Calculated properties

compound & symmetry & case & method & result \\
\hline
(100) TiTaO$_{4}$ surface & I4$_{1}$md & terminated by O over TiTaO$_{2}$ & r2SCAN+U & outer atoms move out from slab middle (O) -0.03 Å \\
PtSn4 & Ccce & (110) surface, ending in Sn over Sn and Pt & r2SCAN & outer atoms move out from slab middle (Sn) -0.20 Å \\
(101) Y$_{6}$PdTe$_{2}$ surface & Pnma & terminated by Y over Y and Y & r2SCAN+rVV10 & outer atoms move out from slab middle (Y) -0.08 Å \\
RuNiCa$_2$O$_6$ & C2/m & (001) surface, terminated by half a plane of Ni, with O beneath & r2SCAN & outer atoms move out from slab middle (Ni) -0.42 Å \\
(10-2) C$_{6}$H$_{16}$Ag$_{2}$Cl$_{4}$N$_{2}$ surface & P2$_{1}$/c & terminated by 2 H (out of 3 H) over C, H (out of 3 H) and Cl & r2SCAN+rVV10 & outer atoms move out from slab middle (H) 0.03 Å \\
(0001) TbH$_{2}$Br surface & R-3m & terminated by Br over Tb & r2SCAN+rVV10 & outer atoms move out from slab middle (Br) 0.00 Å \\
(010) Cs$_{2}$Li$_{3}$I$_{5}$ surface & C2/m & terminated by Cs$_{2}$Li$_{3}$I$_{5}$ over Cs$_{2}$Li$_{3}$I$_{5}$ & r2SCAN+rVV10 & outer atoms move out from slab middle (Cs) 0.04 Å \\
(10-1) TiVO$_{4}$ surface & P2$_{1}$/c & terminated by 2 O over TiV & r2SCAN+U & outer atoms move out from slab middle (O) 0.05 Å \\